We ran r²SCAN with HSE06 band edges on interstitial O in alpha-Si3N4 (space group P31c) (with the pure elements as reservoirs) (remark: a lower state may be missing; not checked against measurements) and found that its formation energy with Fermi level in mid gap is 0.77 eV and its most stable charge with Fermi level in mid gap is -2 e.